With LDA, we obtain for PbBi (space group P4/mmm) (-2% biaxial strain in the (110) plane) a density of states within about 0.2 eV of the Fermi level of 0.531 states/eV per atom and a mean Fermi velocity of 10.61 10⁵ m/s. With PBEsol, we obtain for PtNiCoFe (space group P4/mmm) a density of states within about 0.2 eV of the Fermi level of 0.827 states/eV per atom, a spin polarisation near the Fermi level of -58.53 % and a largest spin moment on one atom of 2.830 μB. Calculations on TiBiO3 (space group R-3c) with PBEsol yield a density of states within about 0.2 eV of the Fermi level of 0.428 states/eV per atom. Calculations on ReWS2Te2 (space group P-6m2) with LDA yield a density of states within about 0.2 eV of the Fermi level of 0.319 states/eV per atom. Calculations on FeMn5Ge2 (space group Amm2) (strained +3% in shear between [100] and [010]) with LDA yield a density of states within about 0.2 eV of the Fermi level of 0.838 states/eV per atom, a spin polarisation near the Fermi level of 23.07 %, a largest spin moment on one atom of 1.725 μB, an energy relative to the unstrained cell of 2.447 meV/atom and a shear stress of 2.313 GPa. With PBE, we obtain for ordered Ta0.5Nb0.5B (space group Amm2) (under uniaxial strain of +2% in the [100] direction) a density of states within about 0.2 eV of the Fermi level of 0.224 states/eV per atom, an energy relative to the unstrained cell of 6.228 meV/atom and a uniaxial stress, positive in tension of 8.860 GPa. Calculations on ordered TiVGe0.5Si0.5 (space group P4mm) with r2SCAN yield a density of states within about 0.2 eV of the Fermi level of 0.536 states/eV per atom. With r2SCAN, we obtain for a freestanding sheet of PbSTe a density of states within about 0.2 eV of the Fermi level of 0.834 states/eV per atom.